Simulation summary

Ca4Ti2SiGeO12 in I4/mmm; PBEsol (remark: doubtful: the cell and its end members may not have kept one structure); energy of mixing from Ca2TiSiO6 and Ca2TiGeO6 in the P4/mmm structure -2.492 meV/atom